{"formula": "Ag1 Cd1", "sg": "No. 221", "xc": "PW91", "remark": "doubtful", "Fermi velocity averaged over the Fermi surface [10⁵ m/s]": 14.63}
{"formula": "Pb1 Pt1", "sg": "No. 194", "xc": "RPBE", "remark": "doubtful", "Fermi velocity averaged over the Fermi surface [10⁵ m/s]": 7.750}
{"formula": "Eu1 Ge1 N2", "sg": "No. 156", "case": "-2% biaxial strain in the (0001) plane", "xc": "PBEsol", "Fermi velocity averaged over the Fermi surface [10⁵ m/s]": 0.991, "max. atomic spin moment m_s [Bohr magnetons]": 6.409, "total energy per atom referenced to zero strain [meV per atom]": 3.501, "average of the two in-plane principal stresses (tension taken as positive) [GPa]": -1.900}
{"formula": "NbTiSi2", "sg": "Cmmm", "xc": "WC", "remark": "doubtful", "Fermi velocity averaged over the Fermi surface [10⁵ m/s]": 4.211}
{"formula": "Al3 Ir1", "sg": "No. 166", "case": "-1.6% uniaxial strain along [1-100]", "xc": "LDA", "remark": "doubtful", "Fermi velocity averaged over the Fermi surface [10⁵ m/s]": 6.404}
{"formula": "L10 NiCu", "sg": "No. 123", "case": "+4.5% biaxial strain in the (100) plane", "xc": "PBEsol", "Fermi velocity averaged over the Fermi surface [10⁵ m/s]": 2.685, "total energy per atom referenced to zero strain [meV per atom]": 44.13, "average of the two in-plane principal stresses (tension taken as positive) [GPa]": 13.87}
{"formula": "Al1 N2 Nb1", "sg": "No. 164", "case": "-1.2% biaxial strain in the (0001) plane", "xc": "LDA", "remark": "doubtful", "Fermi velocity averaged over the Fermi surface [10⁵ m/s]": 4.572}
{"formula": "Co1 Te2 Zn1", "sg": "No. 156", "xc": "PBEsol", "Fermi velocity averaged over the Fermi surface [10⁵ m/s]": 2.677, "max. atomic spin moment m_s [Bohr magnetons]": 1.747}